DFT results

At the RPBE on r2SCAN geometries level, Co migration by the vacancy mechanism in Nb in Im-3m (on Nb's site, paired with a vacancy of Nb) (remark: the same calculation in r2SCAN missed its lab check on differences between solutes) shows an activation energy of diffusion with equilibrium vacancies of 3.71 eV and an activation energy of diffusion at a fixed vacancy concentration of 1.09 eV.
According to LAK on r2SCAN geometries, an O atom (bonded to 2 In and 2 Zn; 3.59 Å from the defect) at an O vacancy holding one H (charge -1; as H on metal; the missing O was bonded to 2 In and 2 Ga; nearest metals In at 1.5 Å, Zn at 1.7 Å, In at 2.3 Å, Ga at 2.8 Å and Ga at 3.7 Å) in amorphous In-Ga-Zn oxide (In:Ga:Zn = 4:2:3) (remark: such values missed their lab check; a learned potential made the glass; metals trap two of the electrons, and in HSE06 such forms are almost never as stable as charge +1) has a ¹⁷O quadrupolar coupling constant C_Q of -2.08 MHz.
At the r2SCAN+rVV10 level, an unsupported 6-cation-layer Hf0.5Zr0.5O2 (001) slab cleaved from the antipolar Pbca phase (indexed using lattice parameters 10.0, 5.2 and 5.1 Å, alternating planes of hafnium and zirconium, uptake of 2 H2O per 53 Å² cell on each face) (remark: not checked against measurements) shows an eff. coordination no., cation layer 1 from the surface, avg. of both faces of 5.6, an eff. coordination no., cation layer 2 from the surface, avg. of both faces of 6.8 and an eff. coordination no., cation layer 3 from the surface, avg. of both faces of 6.8.
At the PBEsol level, the band of the C-C stretch of CH bonded to two C and Hf (mixed with the skeletal bend at Hf bonded to five C, two N and O; the lower in wavenumber of 2 such; one mode per cell) at the reacting site before the step O-H* + O-Hf(C5H5)(NMe2)2* → (O)2Hf(C5H5)(NMe2)* + HNMe2 (earlier: HfCp(NMe2)3 binds at O-H and loses NMe2 as HNMe2) on a-SiO2 (4.1 OH/nm²) (in-plane cell area of 1.5 nm²) (remark: not checked against measurements; one small patch, and a learned potential made the glass) shows an infrared intensity I_⊥ (per cell, field perpendicular to the surface plane) of 0.4 km/mol.